Simulation summary

AlCuMo2 (space group I4/mmm, #139), constrained to the V2CuAl lattice
functional: MS-B86bl
average DOS within approximately ±0.2 eV of the Fermi level: 0.475 states/eV per atom
average Fermi velocity: 5.813 10⁵ m/s

TiAlH6 (space group R-3), on the lattice of CrAlH6
functional: BEEF-vdW
average DOS within approximately ±0.2 eV of the Fermi level: 0.509 states/eV per atom
DOS spin polarization near EF: 100 %
maximum local spin moment: 0.845 μ_B

GeSi2Sn2 (space group R-3m, #166), (0001) in-plane biaxial strain of +0.8%
functional: mBEEF
average DOS within approximately ±0.2 eV of the Fermi level: 0.069 states/eV per atom

Fe2Co3Ge (space group P-3m1), -3% uniaxial strain along [0001]
functional: PBEsol
average DOS within approximately ±0.2 eV of the Fermi level: 0.864 states/eV per atom
DOS spin polarization near EF: -53.57 %
maximum local spin moment: 2.733 μ_B
energy relative to the unstrained structure: 11.13 meV atom⁻¹
tension-positive uniaxial stress: -10.73 GPa

Cu3Co (space group R-3m)
functional: LDA
average DOS within approximately ±0.2 eV of the Fermi level: 0.812 states/eV per atom
average Fermi velocity: 3.288 10⁵ m/s
DOS spin polarization near EF: -53.02 %
maximum local spin moment: 1.362 μ_B

Al2Ir2La (space group I4/mmm, #139)
functional: r²SCAN
average DOS within approximately ±0.2 eV of the Fermi level: 0.490 states/eV per atom
orientationally averaged unscreened plasma frequency: 4.470 eV
ab-plane unscreened plasma frequency: 3.564 eV
ħω_p,c: 5.876 eV
mean ρ0 × λ over crystal directions: 14.56 10⁻¹⁶ Ω m²
in-plane ρ0 × λ (⊥ c): 22.27 10⁻¹⁶ Ω m²

Cu5SeZn (space group P4/mmm, #123), constrained to the Ni5ZnSe lattice
functional: PBEsol
average DOS within approximately ±0.2 eV of the Fermi level: 0.269 states/eV per atom

MgPdZn2 (space group I4/mmm, #139)
functional: LDA
average DOS within approximately ±0.2 eV of the Fermi level: 0.212 states/eV per atom
average Fermi velocity: 10.42 10⁵ m/s

tau-AlMn, uniaxially strained by +0.5% along [100]
functional: BEEF-vdW
average DOS within approximately ±0.2 eV of the Fermi level: 0.547 states/eV per atom
average Fermi velocity: 4.592 10⁵ m/s
DOS spin polarization near EF: -41.29 %
maximum local spin moment: 2.384 μ_B
energy relative to the unstrained structure: 0.183 meV atom⁻¹
tension-positive uniaxial stress: 0.987 GPa
experimental value: unstrained AlMn (τ, P4/mmm): ordered moment = 1.94 μB (for Mn)

Ru5Ti2W (space group Fmm2, #42)
functional: HSE06
remark: doubtful: it relaxed to a cell whose proportions differ from the given one's by over 8%
average DOS within approximately ±0.2 eV of the Fermi level: 0.466 states/eV per atom

AlZn2 (space group Fm-3m, #225)
functional: HISS
average DOS within approximately ±0.2 eV of the Fermi level: 0.282 states/eV per atom
average Fermi velocity: 14.09 10⁵ m/s

TaNiCuAl (space group F-43m)
functional: SCAN
average DOS within approximately ±0.2 eV of the Fermi level: 0.428 states/eV per atom
average Fermi velocity: 4.788 10⁵ m/s

Ti2NiAu (space group P4mm)
functional: SCAN
average DOS within approximately ±0.2 eV of the Fermi level: 0.740 states/eV per atom
average Fermi velocity: 2.928 10⁵ m/s

Cu2CdPbS2Se2 (space group C2), +2.4% shear strain between [010] and [100]
functional: PBEsol
average DOS within approximately ±0.2 eV of the Fermi level: 0.264 states/eV per atom
energy relative to the unstrained structure: 1.104 meV atom⁻¹
shear component of the stress tensor: 0.640 GPa

Co2CsP2 (space group I4/mmm, #139), uniaxially strained by -0.8% along [001]
functional: HSE06
average DOS within approximately ±0.2 eV of the Fermi level: 0.191 states/eV per atom
energy relative to the unstrained structure: 0.313 meV atom⁻¹
tension-positive uniaxial stress: -0.657 GPa

FeGa2Al6 (space group P-62m)
functional: r²SCAN
average DOS within approximately ±0.2 eV of the Fermi level: 0.257 states/eV per atom
DOS spin polarization near EF: 10.71 %
maximum local spin moment: 0.745 μ_B